DFT results

Calculations on the reaction SiHCl3(g) → SiHCl2* + Cl* (dissociative adsorption) at the two atoms of one dimer (bare Ge and bare Ge) on H-terminated Si(001)-(2×1) except at the reaction site (cell cross-section 2.36 nm² parallel to the surface) with transition-state theory on HSE06-D3(BJ)//r2SCAN+rVV10 (remark: r2SCAN+rVV10 missed its lab check on barriers) yield a log10 of the rate constant in s⁻¹ from the adsorbed state at 800 °C of 10.0 and a log10 of the rate constant in s⁻¹ from the adsorbed state at 1000 °C of 10.3.
With transition-state theory on ωB97M-V//r2SCAN+rVV10, we obtain for the reaction O-InMe2* + NH3 → O-InMe(NH2)* + CH4 (co-reactant's ligand exchange; following O-H* + InMe3 → O-InMe2* + CH4; the grafted In is bonded to one O and one OH of the surface) on α-cristobalite SiO2(101) with 4.9 single silanols per nm² (1.63 nm² cell) (remark: r2SCAN+rVV10 missed its lab check on barriers) a log10 of the rate constant in s⁻¹ from the adsorbed state at 400 °C of 3.1.
With transition-state theory on rev-vdW-DF2//r2SCAN+rVV10, we obtain for the reaction WCl5 → WCl4* + Cl* (dissociative adsorption) on Ru(0001) surface, no adsorbates or surface termination groups (cell cross-section 1.01 nm² parallel to the surface) (remark: r2SCAN+rVV10 missed its lab check on barriers) a log10 of the rate constant in s⁻¹ from the adsorbed state at 100 °C of 10.5, a log10 of the rate constant in s⁻¹ from the adsorbed state at 200 °C of 11.0, a log10 of the rate constant in s⁻¹ from the adsorbed state at 300 °C of 11.3 and a log10 of the rate constant in s⁻¹ from the adsorbed state at 400 °C of 11.5.
With transition-state theory on HSE06-D3(BJ)//r2SCAN+rVV10, we obtain for the reaction O-H* + TiCl4 → O-TiCl3* + HCl (first ligand exchange) on hydroxylated wurtzite ZnO(10-10), with 3.0 terminal OH, 3.0 bridging OH and 3.0 H2O per nm² (cell cross-section 1.34 nm² parallel to the surface) (remark: r2SCAN+rVV10 missed its lab check on barriers; a lower path may exist; other bonds change too) a log10 of the rate constant in s⁻¹ from the adsorbed state at 100 °C of 2.0, a log10 of the rate constant in s⁻¹ from the adsorbed state at 200 °C of 4.3, a log10 of the rate constant in s⁻¹ from the adsorbed state at 300 °C of 5.9 and a log10 of the rate constant in s⁻¹ from the adsorbed state at 400 °C of 6.9.
Calculations on the etch step *Ga + *OH + HF(g) → *Ga-F + H2O(g) (HF turning OH into H2O, with its F going to Ga) on a-InGaZnO4 surface, OH coverage 6.9 nm⁻² (simulation cell with a 1.16 nm² cross-section parallel to the surface) with transition-state theory on r2SCAN+rVV10 (remark: not checked against measurements; one patch of a glass that a learned potential made; the barrier may be largely the molecule's release from another site; the products lie above the transition state; the surface is metastable, as it has a lower form) yield a log10 of the rate constant (s⁻¹) from the adsorbed state at 25 °C of 8.4, a log10 of the rate constant (s⁻¹) from the adsorbed state at 250 °C of 9.9 and a log10 of the rate constant (s⁻¹) from the adsorbed state at 600 °C of 10.7.
With transition-state theory on HSE06-D3(BJ)//r2SCAN+rVV10 with a ωB97M-V cluster correction, we obtain for the reaction SnH2* → Sn* + H2(g) (elimination from an adsorbed fragment; the group's H leaves with one of its own H atoms) bridging neighbouring atoms of two dimers in one row (Si and Si) on otherwise H-passivated Si(001)-(2 × 1) surface (calculated in a cell of 2.36 square nanometers) (remark: not checked against measurements) a decimal log of the per-second rate constant for surmounting the reaction barrier at 400 °C of 0.1, a decimal log of the per-second rate constant for surmounting the reaction barrier at 600 °C of 3.1, a decimal log of the per-second rate constant for surmounting the reaction barrier at 800 °C of 5.1 and a decimal log of the per-second rate constant for surmounting the reaction barrier at 1000 °C of 6.4.
Calculations on the reaction TaCl5 → TaCl4* + Cl* (dissociative adsorption) on Ir(111) surface, no adsorbates or surface termination groups (cell cross-section 1.02 nm² parallel to the surface) with transition-state theory on rev-vdW-DF2//r2SCAN+rVV10 (remark: r2SCAN+rVV10 missed its lab check on barriers) yield a log10 of the rate constant in s⁻¹ from the adsorbed state at 100 °C of 9.6, a log10 of the rate constant in s⁻¹ from the adsorbed state at 200 °C of 10.3, a log10 of the rate constant in s⁻¹ from the adsorbed state at 300 °C of 10.8 and a log10 of the rate constant in s⁻¹ from the adsorbed state at 400 °C of 11.1.
Calculations on the etch step (*Ge)2(*GeH)GeF + HF(g) + H2O(g) → (*Ge)(*GeH)GeF2 + *GeH + H2O(g) (HF breaking the Ge-Ge back bond, with H2O as the proton's relay) on Ge(100)-(2×1):H with one H per dimer atom (computational cell spanning 1.28 nm² in the surface plane) with transition-state theory on HSE06-D3(BJ)//r2SCAN+rVV10 with a ωB97M-V cluster correction (remark: r2SCAN+rVV10 missed its lab check on barriers) yield a log10 of the rate constant in s⁻¹ for reaction from the adsorbed state at 25 °C of -17.3, a log10 of the rate constant in s⁻¹ for reaction from the adsorbed state at 250 °C of -4.4 and a log10 of the rate constant in s⁻¹ for reaction from the adsorbed state at 600 °C of 2.4.